{"compound": "Sr2PdZn3Ga4", "space_group": "No. 21", "method": "HSE03", "density of states within about 0.4 eV of the Fermi level [states/eV per atom]": 0.365}
{"compound": "LiSnBr3", "space_group": "No. 11", "method": "optB88-vdW", "remark": "doubtful: it includes the strain energy of another functional's geometry", "energy of formation [eV/atom]": -1.35}
{"compound": "BeAg2SnS4", "space_group": "I-4", "system": "V substituting for Sn, 1 in 4", "method": "PBEsol", "substitution energy [eV]": -0.69}
{"compound": "Co4Cu", "system": "thin film exposing the (110) face, film thickness ~12 Å, {210}-oriented with respect to the parent cubic axes, Ni in place of the outermost Co", "method": "r2SCAN", "net moment [μB/atom]": 1.34}
{"compound": "Rb4K8Tl4SeCl15", "space_group": "Cm", "method": "vdW-DF-cx", "largest spin moment on one atom [μB]": 0.583}
{"compound": "Sc8CN3S3", "space_group": "No. 166", "system": "neutral nitrogen self-interstitial (N(i)), 30-atom simulation cell", "method": "LDA", "density of states within about 0.4 eV of the Fermi level [states/eV per atom]": 0.315}
{"compound": "Y3Sc4N7", "space_group": "Immm", "system": "neutral Y vacancy (site 2 of 2), 28-atom cell, from the pure elements", "method": "TM", "remark": "doubtful: it includes the strain energy of another functional's geometry", "defect formation energy [eV]": 9.31}
{"compound": "Fe2Pd8Sb", "space_group": "C2/m", "system": "(110) surface, 7.6 Å film", "method": "r2SCAN", "net moment [μB/atom]": 0.74}
{"compound": "2H-CuAlO2", "system": "zirconium substitutional on copper (Zr(Cu)), substitution level 1/8", "method": "MACE-MPA-0 (machine-learned potential)", "substitution energy [eV]": -0.31}
{"compound": "BaIn2As2", "space_group": "No. 10", "system": "selenium substitutional on arsenic (Se(As)) (site 2 of 4), dopant: Se, 6.25%", "method": "HSE06", "calculated widest gap near the Fermi level [eV]": 0.478, "calculated gap between filled and empty levels [eV]": 0.000}
{"compound": "Ag7AuAl2Sb", "space_group": "No. 8", "method": "PBEsol", "bulk modulus [GPa]": 110}
{"compound": "CaWO4", "space_group": "No. 13", "system": "(010) facet, 17.3 Å thick", "method": "PBEsol", "calculated smallest direct gap [eV]": 3.570}
{"compound": "In6NAs5", "space_group": "Cm", "method": "HSE06", "calculated gap between filled and empty levels [eV]": 0.056}
{"compound": "SbSeCl", "space_group": "No. 186", "system": "atomically thin sheet, 3-layer", "method": "evGW0@r2SCAN", "remark": "doubtful", "calculated smallest direct gap [eV]": 1.203}
{"compound": "Ti3Pt2NiGe3", "space_group": "No. 44", "system": "aluminum substitutional on germanium (Al(Ge)) (next to 2 Ni, 2 Pt and 6 Ti), substitution level 1/12", "method": "r2SCAN+rVV10+SOC", "remark": "doubtful: it includes the strain energy of another functional's geometry", "substitution energy [eV]": 0.75}
{"compound": "CaYCu2Ga4", "space_group": "No. 38", "system": "(110) facet, 8.9 Å thick", "method": "LDA", "remark": "doubtful: it includes the strain energy of another functional's geometry", "surface energy [J/m2]": 1.46}